1. Cr₂MnK₂Se₆ in No. 12: DFT-r2SCAN shear modulus G 23 GPa, elastic modulus 58 GPa
2. hocartite (SnFeAg₂S₄): DFT-r2SCAN shear modulus G 17 GPa, elastic modulus 47 GPa
3. TiV2Cr in Immm: DFT-r2SCAN shear modulus G 54 GPa, elastic modulus 139 GPa
4. In₃Ir₂Ti₃ in No. 189: DFT-r2SCAN shear modulus G 74 GPa, elastic modulus 192 GPa
5. VHfP in No. 62: DFT-r2SCAN shear modulus G 122 GPa, elastic modulus 303 GPa
6. Sn₄TcTi in No. 97: DFT-r2SCAN shear modulus G 69 GPa, elastic modulus 172 GPa
7. Rh₂SrB₂ in No. 139: DFT-r2SCAN shear modulus G 65 GPa, elastic modulus 161 GPa
8. PbTiS2 in R-3m: r2SCAN+rVV10 shear modulus G 20 GPa, elastic modulus 54 GPa
9. FeGa2Se4 in P-42m: DFT-r2SCAN shear modulus G 26 GPa, elastic modulus 67 GPa
10. Cr₂Mn₃Ge₃O₁₂ in No. 230: r2SCAN+U shear modulus G 68 GPa, elastic modulus 177 GPa
11. Y2SiSe in Cmcm: DFT-r2SCAN shear modulus G 53 GPa, elastic modulus 130 GPa
12. Mo2NiB2 in Immm: DFT-r2SCAN shear modulus G 196 GPa, elastic modulus 486 GPa
13. AgLaOSe in No. 129: DFT-r2SCAN shear modulus G 36 GPa, elastic modulus 93 GPa
14. LaHf3N4 in P63/mmc: DFT-r2SCAN shear modulus G 145.9 GPa, elastic modulus 357 GPa
15. Hf₃GeO₈ in No. 121: DFT-r2SCAN shear modulus G 54 GPa, elastic modulus 149 GPa
16. Ti₃O₃N₂ in No. 63: DFT-r2SCAN shear modulus G 92 GPa, elastic modulus 238 GPa